r²SCAN predicts that BaThAt$_{6}$ (space group R$\bar{3}$) (temperature: 200) has a lattice thermal conductivity along the c axis at 200 K (BTE, r2SCAN) of 0.23 W/m·K. r²SCAN predicts that CsTlSn2Te6 (space group P1) (temperature: 200) has a lattice thermal conductivity along the c axis at 200 K (BTE, r2SCAN) of 0.34 W/m·K.